Computed values

Ru2Al3 intermetallic (I4/mmm), site-exchange disorder, long-range order parameter S = 0.50 (S = 1 fully ordered, S = 0 fully random), ferromagnetic starting moments / GGA-PBEsol (remark: a cell changed shape, which a film might not allow; relaxed without spin) / root-mean-square displacement of the atoms from their lattice sites: 0.33 Å / largest principal strain against the perfect crystal at equal volume (in any cell, uncertain by up to 2 points): 5.4 %
W (Im-3m), Sn randomly substituted for W, concentration of 6.0 per 100 host sites / GGA-PBEsol / root-mean-square displacement of the atoms from their lattice sites: 0.05 Å / largest principal strain against the perfect crystal at equal volume (in any cell, uncertain by up to 2 points): 0.1 %
Al (Fm-3m), Cu randomly substituted for Al, concentration of 5.8 per 100 host sites / GGA-PBEsol / root-mean-square displacement of the atoms from their lattice sites: 0.05 Å / largest principal strain against the perfect crystal at equal volume (in any cell, uncertain by up to 2 points): 0.5 %
Ir (Fm-3m), Ag randomly substituted for Ir, concentration of 12.0 per 100 host sites / GGA-PBEsol / root-mean-square displacement of the atoms from their lattice sites: 0.05 Å / largest principal strain against the perfect crystal at equal volume (in any cell, uncertain by up to 2 points): 0.1 %
Ru (P6_3/mmc), Ga randomly substituted for Ru, concentration of 3.1 per 100 host sites / GGA-PBEsol / root-mean-square displacement of the atoms from their lattice sites: 0.02 Å / largest principal strain against the perfect crystal at equal volume (in any cell, uncertain by up to 2 points): 0.2 %
tantalum nitride Ta2N (P-3m1), F randomly substituted for N, defect-to-lattice-site ratio 3.0:100, corresponding to 9% of the nitrogen positions / GGA-PBEsol (remark: many defects may have changed form on relaxing) / root-mean-square displacement of the atoms from their lattice sites: 0.18 Å / largest principal strain against the perfect crystal at equal volume (in any cell, uncertain by up to 2 points): 1.0 %
nickel silicide NiSi2 (Fm-3m), W randomly substituted for Ni, defect-to-lattice-site ratio 5.8:100, corresponding to 17% of the nickel positions / GGA-PBEsol / root-mean-square displacement of the atoms from their lattice sites: 0.21 Å / largest principal strain against the perfect crystal at equal volume (in any cell, uncertain by up to 2 points): 1.3 %
nickel silicide NiSi (Pnma), In randomly substituted for Si, defect-to-lattice-site ratio 12.0:100, corresponding to 24% of the silicon positions / GGA-PBEsol (remark: a cell changed shape, which a film might not allow) / root-mean-square displacement of the atoms from their lattice sites: 0.22 Å / largest principal strain against the perfect crystal at equal volume (in any cell, uncertain by up to 2 points): 4.7 %
Cu (Fm-3m), Co randomly substituted for Cu, defect-to-lattice-site ratio 2.9:100, initial spin moments aligned parallel / GGA-PBEsol (remark: a cell was relaxed with other moments than it ended with) / root-mean-square displacement of the atoms from their lattice sites: 0.01 Å / largest principal strain against the perfect crystal at equal volume (in any cell, uncertain by up to 2 points): 1.3 %
titanium silicide TiSi (Pnma), random vacancies on the Si sublattice, 3.1 per 100 lattice sites, i.e. 6% of the Si sublattice, ferromagnetic initialization / GGA-PBEsol (remark: relaxed without spin) / root-mean-square displacement of the atoms from their lattice sites: 0.05 Å / largest principal strain against the perfect crystal at equal volume (in any cell, uncertain by up to 2 points): 0.5 %